Calculated properties

| Compound | Symmetry | Case | Functional | Remark | Result |
|---|---|---|---|---|---|
| Ta_Mo in free-standing monolayer 2H-MoS2 under 2% biaxial compressive strain | - | - | DFT-HSE06 | not checked against measurements | neutral-defect formation energy versus bcc Ta and bcc Mo -0.07 eV |
| monoclinic HfO2 | - | tungsten interstitial (W_{i}), total magnetic moment 1 μB for q = +3 and 0 μB for q = +2 | HISS | such values missed their lab check | vertical transition energy for radiative electron capture, initial charge state +3 1.83 eV; vertical photoionization energy for electron emission from charge state +2 3.67 eV |
| amorphous InGaZnO4 (cooled at 3 K/ps) | - | O atom (neighbours Ga at 1.84 Å (which has 3 O), Ga at 1.85 Å (5 O), In at 2.24 Å (6 O); 3.25 Å from the defect) at an O vacancy holding one H (charge -1; as H on metal; the missing O was bonded to 2 Ga and 2 Zn; nearest metals Ga at 1.6 Å, Zn at 1.7 Å, Zn at 2.0 Å, Ga at 2.5 Å and Zn at 3.4 Å) | DFT-r2SCAN | such values missed their lab check; a learned potential made the glass; it may ionize in a larger cell; metals trap two of the electrons, and in HSE06 such forms are almost never as stable as charge +1 | C_Q(¹⁷O) 4.35 MHz; EFG asymmetry parameter η 0.65 |
| Rh–CF3C(O)CC(CF3)O bond cleavage in adsorbed Rh(CF3C(O)CC(CF3)O) on Rh(100), with both fragments staying adsorbed | - | - | harmonic transition-state theory on r²SCAN+rVV10//rev-vdW-DF2 | the same calculation in rev-vdW-DF2 missed its lab check on barriers; a bond is so stretched that an adsorbate may be little more than its pieces; a ligand is bound by another atom than usual | log₁₀ of the forward rate constant k_f (s⁻¹) at 200 °C 4.1; log₁₀ of the forward rate constant k_f (s⁻¹) at 300 °C 5.6; log₁₀ of the forward rate constant k_f (s⁻¹) at 400 °C 6.7 |
| amorphous TeO2 with one added Mo atom | - | charge state 0, averaged over cells | DFT-r2SCAN | a learned potential made the glass; a saddle is unconfirmed | atoms-in-molecules charge of Mo at the migration TS 2.70 e; total magnetic moment at the transition state of migration 0.0 μB; minimum Mo–neighbour separation at the saddle point of the migration path 1.71 angstrom; deformation energy of the glass at the diffusion transition state 17.12 eV |
| aqueous cleavage of the Si-C bond of SiF3-CH2SiH3 (a cluster model of SiC or SiCO) by water (helped by ethylenediamine) | - | 3 additional explicit water molecules, 1 M etchant, associative mechanism | ωB97M-V/SMD//B3LYP-D4 | this method missed its lab check | overall free-energy barrier ΔG‡ (25 °C, largest climb from the reactants or any earlier minimum) 134.5 kJ/mol; base-10 logarithm of the per-bond Eyring rate in s⁻¹ at 25 °C and an etchant concentration of 1 mol L⁻¹ -10.8; dilute-limit log k at 25 °C (k = second-order Eyring rate constant per bond in M⁻¹ s⁻¹) -5.5 |
| CH3OH(ads) → CH2OH(ads) + H(ads) on Ir(111) at a CH2CHCH2 precoverage of 2.9 nm⁻² | - | in-plane cell area 1.03 nm² | harmonic transition-state theory on RPBE//rev-vdW-DF2 | - | log10 of the backward rate constant in site⁻¹ s⁻¹ at 300 °C and unit coverages 8.4; log10 γ (reaction probability per gas-phase collision with the surface, no blocking by the layer, 300 °C) -15.4 |
| substitutional Cl (for Co) at the B20-CoSi/Ru (001)/(0001) coincidence interface | - | A = 0.96 nm² per solute, coincidence lattice of 5:15 surface meshes, azimuthal rotation 11.6°, Ru strained by 2.5% and -1.4% | DFT-PBEsol | not checked against measurements; an idealized interface, with no sites tried inside the Ru; the interface was relaxed in a higher electronic state | segregation energy at the most stable site, relative to a substitutional site in bulk CoSi (negative = favorable segregation) -2.74 eV |
| a single W adatom on Pt(111) under 3% of biaxial tension | - | - | DFT-PBEsol | - | d_TS(ad–Pt), shortest, lowest-barrier hop 2.30 angstrom; vertical distance above the clean surface's outermost atom at the saddle of the minimum-barrier hop 1.44 angstrom; Bader charge at the saddle point of the lowest-barrier hop 1.05 e; magnitude of the Hirshfeld atomic spin population N↑ − N↓ of the adatom at the easiest hop's saddle point 0.00 μB |
| Na/Nb co-doped CaTiO3 perovskite (1 Na replacing Ca and 1 Nb replacing Ti per 8 f.u.) | - | one quasirandom arrangement, vanishing stress tensor, sp. gr. P1, pseudocubic directions labeled so that a ≤ b ≤ c | PBEsol on r²SCAN+rVV10 geometries | this method missed its lab check | optical dielectric constant along the a axis 6.15; electronic dielectric constant ε_∞ along b 6.10; ε_∞ along c 6.03 |
| bare 4H-polytype SiC(11-20) | - | C atom (bonded to 3 H and C) of intact adsorbed acetic acid, adsorption density 0.93 nm⁻² | HSE06 ΔSCF on r²SCAN+rVV10 geometries | at best metastable, as a reacted form is lower | E_B(C 1s) (adsorbate-free surface E_vac = 0, calibrated to one experimental line) 290.07 eV; E_B(C 1s) − E_B(substrate C 1s) 2.17 eV |
| α-Al2O3(1-102) (initially bare) after replacement of 4.1 O/nm² with 2 F per O | - | surface area of 1.22 nm² per cell | r²SCAN+rVV10 | a rebuilt layer, which a real surface needn't reach; from a provisional projection | bond-averaged F-Al ICOHP for added F atoms with Al coordination number 2 -5.06 eV; ⟨ICOBI⟩(F–Al), added F, CN_Al = 2 0.37 |
| acetic acid adsorbed on bare anatase TiO2(001) | - | intact molecule, surface coverage 0.78 nm^-2 | r²SCAN+rVV10 | the real surface's reconstruction is left out; the surface is metastable, as it has a lower form; at best metastable, as a reacted form is lower in r2SCAN+rVV10; a bond of the surface opens | shortest bond from adsorbate O to surface Ti 1.79 angstrom; shortest bond from adsorbate C to surface O 1.41 angstrom; r_min(H···O), hydrogen bond O–H···O with adsorbate as H donor 1.85 angstrom; largest adsorption-induced change in C-O bond length 0.196 angstrom; largest Δd(C-C) on adsorption 0.016 angstrom; largest adsorption-induced change in O-H bond length 0.012 angstrom |
| HfB2 | P6/mmm | fluorine trapped by the hafnium vacancy, F coordinated by 6 B and 2 Hf, vacancy formation energy included, F referenced to F2 gas and removed Hf to elemental Hf | r²SCAN+rVV10 on rescaled r²SCAN geometries | not checked against measurements | E_sol (no ZPE) 4.80 eV; energy of solution corrected for zero-point vibrations using r2SCAN frequencies 4.82 eV |
| (CH3)3CN ligand loss, Mo((CH3)3CN)2(N(CH3)2)2(ads) → Mo((CH3)3CN)(N(CH3)2)2(ads) + (CH3)3CN(ads), on Mo(321) with 16.2 B atoms/nm² preadsorbed | - | in-plane cell area 1.67 nm² | harmonic transition-state theory on rev-vdW-DF2 | this method missed its lab check on clean surfaces' barriers; the barrier may be far too high, as the path may not begin at the reactant's lowest pose; the surface itself rearranges; only an estimate, as no saddle converged; may be too fast, as any rise to the separated fragments isn't counted | log10 of the reactive uptake coefficient per gas-surface collision at T = 300 °C 0.0 |
| Pca2₁ HfO2 with 6.25% Nd on cation sites, compensated by vacancies on 1.56% of O sites | - | (111) layer under equibiaxial strain of +2%, one Hf30Nd2O63 special quasi-random cell, domain-wall-free switching through Pbcm with oxygen displaced across the cation layers | DFT (LDA) | not checked against measurements | energy barrier for polarization reversal 162.8 meV per formula unit; energy difference between the reversed and initial states at fixed dopant positions -1.6 meV per formula unit; half of the polarisation reversal 2P_s along the c-axis 69.3 μC/cm² |
| GaAs(110), with one OH on each top Ga and one H on each top As | - | band of the O-H stretch of OH bonded to Ga (the lower in wavenumber of 2 such; one mode per cell) at the reacting site after the step O-H* + SiMe3(NMe2) → O-SiMe3* + HNMe2, 1.4 nm² cell | r²SCAN+rVV10 | not checked against measurements; the product may have lower forms | integrated IR absorption intensity per cell, polarised along the surface normal 5.1 km/mol |
| adsorbate-free GaSb(110) | - | reaction Te (adatom) + Sb (top layer) → Te (top layer) + Sb (adatom) (incorporation of an adatom), A = 1.58 nm² per surface cell | RPBE//r²SCAN+rVV10 | not checked against measurements | ΔE_inc (negative if favourable) -0.36 eV |
| bare Ru(0001) | - | band of the symmetric Ru-N stretch of N bonded to two C and two Ru (mixed with the motion of the slab's own bonds; one mode per cell) at the reacting site after the step SiMe3* → SiMe2* + Me* (earlier: SiMe3(NMe2) dissociates at its bond to NMe2), 1.0 nm² cell | r²SCAN+rVV10 | not checked against measurements; the product may have lower forms | integrated IR absorption intensity per cell, polarised along the surface normal 1.0 km/mol |
| intergranular diffusion of hydrogen along the Σ5(210)[001] symmetrical tilt boundary of bcc tungsten | - | - | DFT-r2SCAN | this method missed its lab check | E_a along [001], with any defect formation energy included 0.21 eV; E_a along [1-20], with any defect formation energy included 0.78 eV; activation energy in the easiest direction minus the bulk value 0.00 eV; E_a,gb(min) − E_a,bulk + ΔE_seg -1.03 eV |
| oxygen vacancy near the a-La2O3/a-HfO2 interface | - | 3-coordinated site (all Hf) in a-HfO2, 4.1 Å away from interface 2, E_F at the top of the a-La2O3 valence band, μ set by molecular O2 | DFT-r2SCAN | one site in one model; not checked against measurements | formation energy, charge state +1 4.19 eV; formation energy, charge state 0 6.68 eV; formation energy, charge state -1 10.17 eV; formation energy, charge state -2 13.63 eV |
| reaction AlH2(Cp)* → AlH(Cp)* + H* on Al-terminated Ni2Al3(10-11) | - | - | RPBE//rev-vdW-DF2 | the top lies below the separated reactants or products | apparent activation barrier, referenced to the gas-phase reactant -1.22 eV |
| amorphous indium-gallium oxide (1:1 In:Ga) | - | In atom (neighbours O at 2.05, 2.06, 2.08, 2.22 and 2.23 Å; nearest metal In at 3.29 Å; 2.56 Å from the defect) at interstitial H (charge +1; as a hydroxyl; nearest metals Ga at 2.4 Å, In at 2.6 Å, In at 2.6 Å, In at 2.7 Å and In at 2.9 Å) | DFT-r2SCAN | not checked against measurements; a learned potential made the glass; without the cell's charged background, about 0.2 eV higher per unit of positive charge; with the core hole its sign may differ | ΔE_B(In 1s, initial state) with respect to the pristine-film In average 0.13 eV; In 1s BE shift (initial state only, same atom, defective minus pristine) 0.43 eV |
| a-SiO2 with an areal fluorine density of 4.1×10¹⁴ cm⁻² | - | etch step (*O)SiF3 + Cl2(g) → *OCl + SiClF3(g) (Cl2 breaking the last Si-O back bond; once the site has reacted with 2 HF), initial Si site coordination: 3 F at 1.56/1.57/1.57 Å + 1 O at 1.60 Å, A_cell = 1.45 nm² | HSE06-D3(BJ)//r²SCAN+rVV10 | not checked against measurements; one patch of a glass that a learned potential made; one site of one small amorphous model; the surface is metastable, as it has a lower form | initial-state adsorption energy E_ads (negative values indicate binding) -0.22 eV; overall reaction energy, separated reactants to separated products 1.81 eV; E_rxn at the best site found, isolated reactants to isolated products 1.44 eV; E(adsorbed products) − E(separated reactants) 1.51 eV |